Simulation summary

- ClPS2Zn4 (I-42m), (102) slab: DFT-r2SCAN surface energy 0.55 J/m2
- Ca3VO4 (Pm-3m): r2SCAN+U volume 12.8 Å³/atom
- As3In3MgTe (R3m), (11-20) slab: r2SCAN+rVV10 ionization energy 5.24 eV
- Mn3O18Te3Y2 (R32): r2SCAN+rVV10 density 5.26 g/cm³, energy above competing phases 17 meV/atom, cohesive energy 5.00 eV/atom
- CuGa2Li4S8Sb (Pc), (110) slab: r2SCAN+rVV10 surface energy 0.49 J/m2
- magnesium aluminum tin nitride MgAl3SnN5 (P21): DFT-r2SCAN volume 11.7 Å³/atom
- dysprosium yttrium selenide Dy3YSe6 (R3): DFT-HSE06 (remark: 4f levels left out) calculated band gap 2.84 eV
- alumina (Pm): DFT-HSE06 calculated band gap 4.72 eV; vs observed: Al2O3 (α (corundum), R-3c): band gap 9.0 eV (approximate value)
- copper metavanadate (Pbam), (001) slab: DFT-r2SCAN surface energy 0.49 J/m2
- O24SiSr23 (Cm): DFT-r2SCAN shear modulus 47 GPa, Young's modulus 119 GPa
- cobalt gallium antimonide Co9Ga8Sb2 (P4/mmm), (001) slab: DFT-r2SCAN surface energy 0.03 J/m2
- Ga2HeNa6O8 (P1), NSP calculation: DFT-r2SCAN density 3.09 g/cm³, cohesive energy 3.46 eV/atom
- copper germanide Cu7Ge (Fm-3m): DFT-r2SCAN net moment 0.00 μB/atom
- B4C36Sc15Zr21 (P4/mmm): DFT-r2SCAN density 5.25 g/cm³, energy above competing phases 74 meV/atom, cohesive energy 7.08 eV/atom, states at Fermi level 0.26 per eV per atom
- aluminum hafnium nitride Al39HfN40 (Cm), V_N (q = 0) center: DFT-r2SCAN change of the net moment by a vacancy 1 μB
- Po3SeZn4 (I-42m): DFT-r2SCAN energy of formation -0.43 eV/atom